First-principles data

ordered Sn₀.₅Ge₀.₂₅Si₀.₂₅ in Cm, neutral antisite Ge on the Si sublattice (site 1 of 3), 24-atom cell, from the pure elements; PBEsol; defect formation energy -0.16 eV
hexagonal SnTi₃; PBEsol; near-Fermi-level density of states (DOS, window half-width ≈ 0.4 eV) 1.207 states/eV per atom
Pd₅TiSi in P4/mmm, neutral antisite Ti on the Si sublattice, 28-atom cell; r2SCAN; near-Fermi-level density of states (DOS, window half-width ≈ 0.4 eV) 0.356 states/eV per atom
(112̄0)-oriented Pt₂TiZrSi₂ surface in R3m, 4.2 Å film; r2SCAN+SOC; vacuum work function 3.74 eV
CuC₃NH₄I in P1̄, 2D slab, 1 layer; HISS; E_vac − E_CBM 3.14 eV
CuAg₆ in R3̄; EAM (force field); average volume per atom 16.5 Å3/atom
BaSrCa2Sb2O in I4mm, (100) surface, 9.6 Å film; r2SCAN+rVV10; calculated minimum direct band gap 0.414 eV
Sr2CaPd3Sb4 in C222, In substituting for Pd (8-fold site), 1 in 9; HSE06; near-Fermi-level density of states (DOS, window half-width ≈ 0.4 eV) 0.320 states/eV per atom